First-principles data

r2SCAN+rVV10 predicts that the (11-22) facet of cobalticyanic acid (CoC6N6H3) (#162) (ISPIN = 1) (remark: perhaps lowered by a distortion) has a surface energy of 0.41 J/m². DFT-PBEsol gives ZrNb3C4 (R-3m) a phonon-limited resistivity at 300 K along the best direction of 25.69 μΩ cm, a ratio of the highest to the lowest resistivity by direction of 1.02, a phonon-limited resistivity at 77 K by Ziman's formula of 2.54 μΩ cm, a rise of the phonon-limited resistivity with temperature at 300 K of 0.434 % per K, a Drude lifetime of the electrons at 300 K of 6.0 fs and a plasma energy in PBEsol of 5.62 eV. DFT-PBEsol gives the (105) surface of La5Bi4Se (Immm) a work function of 3.50 eV. r2SCAN, from the optical spectrum gives OSc5 (#15) a plasma energy of the free electrons of 1.40 eV.